4H-SiC (P63mc) with a substitutional Tl concentration of 3.0×10²¹/cm³ (6.25% of C lattice sites), periodic supercell, dopant charge state q = 0, h site next to 4 Si, undoped r2SCAN cell parameters, site point group 3m, SOC not included by LAK on r2SCAN geometries (remark: not checked against measurements; the structure may be peculiar to so small a cell; another form is close in energy, and other methods may prefer it) -> doping-induced valence band edge shift (aligned at the host cores) -0.304 eV, spectral weight PKm(k) of the valence band edge state 71 %, Tl-projected weight of the valence-band edge 0.3 %
amorphous In-Ga-Zn oxide (In:Ga:Zn = 2:1:1), O atom (neighbours Ga at 1.88 Å (which has 4 O), Zn at 1.96 Å (4 O), In at 2.09 Å (4 O)), defect-free, quenched sample 5, 1 eV broadening, energy scale calibrated to ZnO's measured peak by LAK with a full core hole on r2SCAN geometries (remark: not checked against measurements; a learned potential made the glass) -> O K-edge σ_abs at peak 1 of 2 0.88 Mb, X-ray absorption cross-section σ at the 2nd of 2 O K-edge peaks 0.96 Mb
a regular Si-Si bond with added H near the interface of SiO2 on relaxed Si0.5Ge0.5(001), 0.7 Å into the Si0.5Ge0.5 from interface 2 by TASK (remark: one site in one model; shallow levels aren't counted; the passivant doesn't stay bonded at the defect) -> lowest-energy charge state with the Fermi level at the Si₀.₅Ge₀.₅ valence band edge 1 e, most stable defect charge when the Fermi energy is at the bottom of the Si₀.₅Ge₀.₅ conduction band -1 e
elementary step CH₃OH* → CH₃O* + H* on (CH₃)₃CN-covered Mo(110) with 2.9 preadsorbed (CH₃)₃CN per nm², in-plane cell area 1.75 nm² by harmonic transition-state theory on optB88-vdW//rev-vdW-DF2 (remark: the same calculation in rev-vdW-DF2 missed its lab check on clean surfaces' barriers; any barrier to entering the layer is left out) -> log10 of the reactive sticking probability at 300 °C, assuming no blocking by the layer -0.4
adsorbate-free α-MoO₃(010), ligand transfer O* + PF5 → O-PF4* + F*, which hands F to a top Mo atom (originally bonded to 6 O), surface area of 1.29 nm² per cell by r2SCAN+rVV10 (remark: not checked against measurements; the ligand ends on another atom; the slab may be too thin) -> ΔE from the separated reactants to the product 0.38 eV
polar o-HfO₂ co-doped on the cation sublattice with Al (6.25%) and Ta (6.25%), Hf₂₈Al₂Ta₂O₆₄ SQS (one configuration), (001) film strained biaxially by 0%, collective polarization reversal, anions crossing the cation planes, Pbcm-mediated by r2SCAN+rVV10 (remark: this method missed its lab check; real films switch at far lower fields) -> homogeneous-switching coercive field from the path's steepest slope, forward 16.5 MV/cm, homogeneous-switching coercive field from the path's steepest slope, backward 16.6 MV/cm
wurtzite indium nitride in P6₃mc, Au at an interstitial site (Auᵢ), Δμi = 0 for all elements, relative to the elemental phases by hybrid DFT (HSE06) (remark: an unsure finite-size correction; a lower state may be missing; not checked against measurements) -> E_form (EF at midgap) 3.04 eV, ground-state defect charge for EF − EV = Eg/2 1 e, formation energy at the VBM for charge state +1 2.70 eV
Ru(101̄0) + 1.1 Br nm⁻² (terrace), etch step *RuBr + *Br → RuBr2(g) (the Ru is an adatom, and takes Br from the terrace), surface area of 0.92 nm² per cell by rev-vdW-DF2//r2SCAN+rVV10 (remark: not checked against measurements; a structure isn't fully relaxed; its electronic state is in doubt; r2SCAN+rVV10's magnetism here may be an artefact) -> reaction energy with the adsorbed products as the final state -0.02 eV
reaction Rh(CH2CHCHCH2)(Cp)* → Rh(Cp)* + CH2CHCHCH2* on Rh(211) precovered with 11.2 H per nm², in-plane cell area 1.78 nm² by RPBE//rev-vdW-DF2 -> forward barrier Ea,fwd, referenced to the adsorbed reactant 0.10 eV, Ea,app (from the gas-phase reactant) 0.06 eV
amorphous In-Zn oxide (In:Zn = 1:5), O atom (neighbours Zn at 1.91 Å (which has 3 O), Zn at 1.98 Å (4 O), Zn at 2.05 Å (4 O), In at 2.27 Å (5 O); 1.65 Å from the defect) at an O vacancy (charge +2; the missing O was bonded to 4 Zn; nearest metals Zn at 1.9 Å, Zn at 2.2 Å, Zn at 2.5 Å, Zn at 2.5 Å and Zn at 3.3 Å) by HSE06 ΔSCF on r2SCAN geometries (remark: not checked against measurements; a learned potential made the glass; without the cell's charged background, about 0.2 eV higher per unit of positive charge) -> O 1s binding energy relative to the average for oxygen in the defect-free film 0.87 eV
amorphous Si₃₆F₈O₆₈ representing fluorosilicate glass (SiOF) with 7 at.% F, reaction Si-O + H2S → Si-SH + H-O of one molecule with one Si-O bond, at one 1.62 Å bond picked for a low transition state, with the attacked Si bonded to 1 F and 3 O, and the leaving O to 2 Si at an angle of 122° to the bond, at the transition state by r2SCAN+rVV10 (remark: the glass is a bond-switching model) -> net atomic charge on the attacked Si (Bader) 3.17 e, leaving O Bader charge -1.53 e, Bader effective charge of the S atom originating from the molecule -0.48 e, Bader charge on the transferred H atom 0.49 e
amorphous In-Ga-O with In:Ga = 3:1, O atom (bonded to 3 In and 1 Ga; to 2 In and 2 Ga without the defect; 3.52 Å from the defect) at an O vacancy holding one H (charge -1; as H on metal; the missing O was bonded to 2 In and 2 Ga; nearest metals Ga at 1.8 Å, In at 2.3 Å, In at 2.6 Å, Ga at 3.4 Å and Ga at 3.5 Å) by HSE06 on r2SCAN geometries (remark: such values missed their lab check; a learned potential made the glass; the structure isn't a minimum in HSE06; it may ionize in a larger cell; metals trap two of the electrons, and in HSE06 such forms are almost never as stable as charge +1; includes a lasting rearrangement of the glass) -> ¹⁷O quadrupole coupling C_Q (eQV_zz/h) -3.62 MHz